* c-elemental silicon, nearest-neighbor Te_Si–O_i pair, charge +2, C1 but nearly Cs symmetry, local vibrational mode: the highest of 2, an asymmetric Si-O-Si stretch: r²SCAN isotope shift of the harmonic wavenumber (¹⁸O in place of ¹⁶O at the defect's O) -52.1 cm-1